compound  theory  remark  result
gas-phase reaction Si(SiCl3)(OMe)3 → Si(OMe)3 + SiCl3  PBE0-D3(BJ)  -  DH_298 (bond dissociation enthalpy) 332.4 kJ mol⁻¹; reaction entropy change at 298 K, 1 bar 190 J/(mol K)
the gas-phase reaction InMe2(OMe) → InMe(OMe) + Me  ωB97M(2)//PBE0-D3(BJ)  not checked against measurements  DH_298 (bond dissociation enthalpy) 264.4 kJ mol⁻¹
the gas-phase reaction Ag(C5Me5) → Ag + C5Me5  ωB97M-V//PBE0-D3(BJ)  not checked against measurements  DH_298 (bond dissociation enthalpy) 109.5 kJ mol⁻¹; ΔG_rxn at 298 K and 1 bar 67 kJ mol⁻¹; ΔG_rxn at 500 K and 1 bar 38 kJ mol⁻¹; ΔG_rxn at 700 K and 1 bar 8 kJ mol⁻¹
gas-phase reaction Li(OAc) → Li + OAc  ωB97M(2)//PBE0-D3(BJ)  not checked against measurements  DH_298 (bond dissociation enthalpy) 500.2 kJ mol⁻¹